DFT results

When V8CrW in C2/m is calculated with HSE06 hybrid DFT (remark: doubtful: it relaxed to a cell whose proportions differ from the given one's by over 8%), the formation energy is 0.1 eV per atom.
We ran r2SCAN meta-GGA on orthorhombic Cu₄NiRu in Amm2 (remark: doubtful: it includes the strain energy of another functional's geometry) and found that its formation energy is 0.1 eV per atom.
When monoclinic ordered Mg₀.₅Hg₀.₅Se in Pm is calculated with GGA-PBEsol, the volume is 28 Å³ per atom.
We ran r2SCAN meta-GGA on Hf2Ti4PtSb in Pm and found that its formation energy is -0.5 eV per atom.
We ran PET-OMAD-S (machine-learned potential) on NbPt in R-3m (remark: without LO-TO splitting) and found that its highest zone-center phonon is 172 cm⁻¹.
We ran r2SCAN meta-GGA on orthorhombic Cu₃NiRu₅ in Imm2 (+0.5% isotropic strain within the (001) plane) and found that its lattice constant a is 3.677 Å, its lattice constant b is 8.013 Å, its lattice constant c is 7.771 Å, its density is 10.95 g/cm³, its mean distance to the nearest neighbour is 2.566 Å and its shortest distance from Ru to its first shell of neighbours is 2.561 Å.
When Sn4Pb2STe5 in P3m1 (-3% uniaxial strain along [11-20]) is calculated with mBEEF, the volume is 32 Å³ per atom.
When Sr2PdCd in P4/mmm is calculated with r2SCAN meta-GGA, the formation energy is -0.4 eV per atom.
When monoclinic CuLa₂OP₂ in C2/m is calculated with HSE06 hybrid DFT, the calculated band gap is 0.3 eV.
We ran HSE06 hybrid DFT on orthorhombic CdKMg₃P₃ in Pmm2 and found that its electron effective mass is 0.39 electron masses.
We ran MACE-MPA-0 (machine-learned potential) on tetragonal InPd₆V in P4/mmm and found that its formation energy is -0.4 eV per atom.
We ran evGW0@PBEsol on an ultrathin sheet of Mo₂S₆W and found that its calculated smallest direct gap is 2.747 eV.
When hexagonal Ag₂Al₃Sr in P6/mmm is calculated with PBEsol+D3(BJ), the density of states within about 0.2 eV of the Fermi level is 0.263 states/eV per atom.
We ran r²SCAN+D3(BJ)-ATM+SOC on trigonal SSe₇Sn₃Ti in P3m1 and found that its calculated smallest direct gap is 0.332 eV.
We ran HSE06 hybrid DFT on monoclinic GaIn₃PSb₃ in Pm and found that its calculated smallest direct gap is 0.300 eV.
When monoclinic ordered Sr₁.₅Ca₁.₅Sn₅ in C2 is calculated with r2SCAN meta-GGA, the formation energy is -0.6 eV per atom.